DFT results

- a-Ga-Zn-O (cation ratio Ga:Zn = 1:5), O atom (of a hydroxyl; neighbours Zn at 1.94 Å (which has 4 O), Zn at 2.02 Å (4 O), Zn at 2.12 Å (4 O); H at 0.975 Å; 0.97 Å from the defect) at an O vacancy holding two H (charge +2; as one H on metal and a hydroxyl; the missing O was bonded to 1 Ga and 3 Zn; nearest metals Ga at 1.7 Å, Zn at 2.1 Å, Zn at 2.1 Å, Zn at 2.3 Å and Zn at 3.4 Å): r2SCAN (remark: not checked against measurements; a learned potential made the glass; without the cell's charged background, about 0.2 eV higher per unit of positive charge; with the core hole its sign may differ) initial-state contribution to the O 1s binding energy shift from the average over O atoms in the defect-free film 1.01 eV, initial-state O 1s core-level binding energy shift relative to the same atom in the defect-free structure 1.45 eV
- amorphous In-Ga-Zn oxide (In:Ga:Zn = 2:1:3), O atom (bonded to 4 Zn; 2.77 Å from the defect) at an O vacancy holding one H (charge -1; as H on metal; the missing O was bonded to 1 In and 2 Zn; nearest metals Zn at 1.2 Å, In at 1.8 Å, Zn at 2.0 Å, Zn at 3.2 Å and Zn at 3.3 Å): r2SCAN (remark: not checked against measurements; a learned potential made the glass; it may ionize in a larger cell; metals trap two of the electrons, and in HSE06 such forms are almost never as stable as charge +1; without the cell's charged background, about 0.2 eV higher per unit of positive charge; with the core hole its sign may differ) initial-state contribution to the O 1s binding energy shift from the average over O atoms in the defect-free film 0.14 eV, initial-state O 1s core-level binding energy shift relative to the same atom in the defect-free structure 0.20 eV
- amorphous In-Ga-Zn oxide (In:Ga:Zn = 1:2:1), O atom (bonded to 2 In and 1 Zn; 1.73 Å from the defect) at interstitial H (charge +1; as a hydroxyl; nearest metals Zn at 2.2 Å, Zn at 2.6 Å, Ga at 2.7 Å, Ga at 2.8 Å and In at 2.9 Å): r2SCAN (remark: not checked against measurements; a learned potential made the glass; without the cell's charged background, about 0.2 eV higher per unit of positive charge; with the core hole its sign may differ) initial-state contribution to the O 1s binding energy shift from the average over O atoms in the defect-free film 0.03 eV, initial-state O 1s core-level binding energy shift relative to the same atom in the defect-free structure 0.46 eV
- amorphous In-Ga-Zn oxide (In:Ga:Zn = 1:3:6), O atom (bonded to 1 In, 1 Ga and 1 Zn; 3.43 Å from the defect) at an O vacancy (charge 0; the missing O was bonded to 1 In, 1 Ga and 2 Zn; nearest metals In at 1.6 Å, Ga at 1.9 Å, Zn at 2.1 Å, Zn at 2.1 Å and Zn at 3.5 Å): r2SCAN (remark: not checked against measurements; a learned potential made the glass; with the core hole its sign may differ) initial-state contribution to the O 1s binding energy shift from the average over O atoms in the defect-free film -0.28 eV, initial-state O 1s core-level binding energy shift relative to the same atom in the defect-free structure 0.08 eV
- amorphous In-Ga-Zn-O (In:Ga:Zn = 3:2:1), O atom (bonded to 4 In; 3.61 Å from the defect) at interstitial H (charge -1; as H on metal; nearest metals In at 1.9 Å, In at 1.9 Å, Zn at 2.3 Å, In at 2.7 Å and Ga at 3.3 Å): r2SCAN (remark: not checked against measurements; a learned potential made the glass; usually not the lowest form at this charge; without the cell's charged background, about 0.2 eV higher per unit of positive charge; with the core hole its sign may differ) initial-state contribution to the O 1s binding energy shift from the average over O atoms in the defect-free film 0.09 eV, initial-state O 1s core-level binding energy shift relative to the same atom in the defect-free structure 0.08 eV
- amorphous In-Ga oxide (In:Ga = 2:1), O atom (bonded to 5 In; 3.02 Å from the defect) at interstitial H (charge -1; as a hydroxyl; nearest metals Ga at 2.6 Å, In at 2.7 Å, In at 2.7 Å, In at 2.8 Å and Ga at 3.0 Å): r2SCAN (remark: not checked against measurements; a learned potential made the glass; it may ionize in a larger cell; metals trap two of the electrons, and in HSE06 such forms are almost never as stable as charge +1; without the cell's charged background, about 0.2 eV higher per unit of positive charge; with the core hole its sign may differ) initial-state contribution to the O 1s binding energy shift from the average over O atoms in the defect-free film 0.10 eV, initial-state O 1s core-level binding energy shift relative to the same atom in the defect-free structure -0.05 eV
- amorphous In-Ga-Zn oxide (In:Ga:Zn = 2:3:1), O atom (bonded to 2 In, 1 Ga and 1 Zn; 2.44 Å from the defect) at an O vacancy with one H 5.5 Å away (charge +1; as H on metal; the missing O was bonded to 1 In and 2 Ga; the metals nearest to the vacant site are Ga at 1.8 Å, Ga at 2.1 Å, In at 2.3 Å, Ga at 2.8 Å and Ga at 3.3 Å): r2SCAN (remark: not checked against measurements; a learned potential made the glass; without the cell's charged background, about 0.2 eV higher per unit of positive charge; with the core hole its sign may differ) initial-state contribution to the O 1s binding energy shift from the average over O atoms in the defect-free film 0.65 eV, initial-state O 1s core-level binding energy shift relative to the same atom in the defect-free structure 0.09 eV
- a-Ga-Zn-O (cation ratio Ga:Zn = 5:1), O atom (bonded to 3 Ga; 3.23 Å from the defect) at an O vacancy (charge 0; the missing O was bonded to 3 Ga; nearest metals Ga at 1.5 Å, Ga at 1.5 Å, Ga at 2.0 Å, Ga at 3.2 Å and Zn at 3.3 Å): r2SCAN (remark: not checked against measurements; a learned potential made the glass; with the core hole its sign may differ) initial-state contribution to the O 1s binding energy shift from the average over O atoms in the defect-free film -0.31 eV, initial-state O 1s core-level binding energy shift relative to the same atom in the defect-free structure -0.25 eV
- amorphous In-Ga-Zn-O (In:Ga:Zn = 1:4:1), O atom (bonded to 2 Ga and 1 Zn; 3.11 Å from the defect) at an O vacancy (charge 0; the missing O was bonded to 1 In, 1 Ga and 1 Zn; nearest metals Ga at 1.5 Å, In at 1.8 Å, Zn at 2.5 Å, Ga at 3.3 Å and Ga at 3.5 Å): r2SCAN (remark: not checked against measurements; a learned potential made the glass; with the core hole its sign may differ) initial-state contribution to the O 1s binding energy shift from the average over O atoms in the defect-free film 0.08 eV, initial-state O 1s core-level binding energy shift relative to the same atom in the defect-free structure 0.05 eV
- low-density a-InGaZnO4 (ρ = 5.53 g/cm³), O atom (bonded to 2 In and 2 Ga; 3.35 Å from the defect) at an O vacancy with one H 2.2 Å away (charge -1; as H on metal; the missing O was bonded to 2 In and 1 Ga; the metals nearest to the vacant site are In at 1.4 Å, In at 1.9 Å, Ga at 2.9 Å, Zn at 3.0 Å and Ga at 3.1 Å): r2SCAN (remark: not checked against measurements; a learned potential made the glass; it may ionize in a larger cell; metals trap two of the electrons, and in HSE06 such forms are almost never as stable as charge +1; without the cell's charged background, about 0.2 eV higher per unit of positive charge; with the core hole its sign may differ) initial-state contribution to the O 1s binding energy shift from the average over O atoms in the defect-free film -0.20 eV, initial-state O 1s core-level binding energy shift relative to the same atom in the defect-free structure -0.32 eV
- amorphous In-Ga-Zn-O (In:Ga:Zn = 3:1:2), O atom (bonded to 1 In and 2 Ga; 3.18 Å from the defect) at an O vacancy holding one H (charge +1; as H on metal; the missing O was bonded to 1 In and 2 Zn; nearest metals Zn at 1.9 Å, Zn at 2.0 Å, In at 2.1 Å, In at 3.3 Å and Ga at 3.4 Å): r2SCAN (remark: not checked against measurements; a learned potential made the glass; without the cell's charged background, about 0.2 eV higher per unit of positive charge; with the core hole its sign may differ) initial-state contribution to the O 1s binding energy shift from the average over O atoms in the defect-free film 0.83 eV, initial-state O 1s core-level binding energy shift relative to the same atom in the defect-free structure 0.09 eV
- amorphous Ga-Zn oxide (Ga:Zn = 1:1), O atom (bonded to 3 Ga; 3.50 Å from the defect) at interstitial H (charge -1; as a hydroxyl; nearest metals Ga at 2.5 Å, Ga at 2.6 Å, Zn at 2.6 Å, Zn at 2.9 Å and Zn at 3.4 Å): r2SCAN (remark: not checked against measurements; a learned potential made the glass; metals trap two of the electrons; includes a lasting rearrangement of the glass; without the cell's charged background, about 0.2 eV higher per unit of positive charge; with the core hole its sign may differ) initial-state contribution to the O 1s binding energy shift from the average over O atoms in the defect-free film -0.10 eV, initial-state O 1s core-level binding energy shift relative to the same atom in the defect-free structure -0.24 eV